Q: What does PBEsol on HSE06 geometries give for sulfur substituting for oxygen adjacent to titanium substituting for hafnium in monoclinic hafnium oxide (charge -1, spin 1/2, on the O site with 3 Hf at a mean 2.08 Å, about C1 symmetry, nucleus: Ti with 5 O at 1.91 to 2.20 Å and 1 S at 2.31 Å, part of the defect and with the most spin) (remark: not checked against measurements)?
A: The e²qQ/h of ⁴⁷Ti is 41.6 MHz.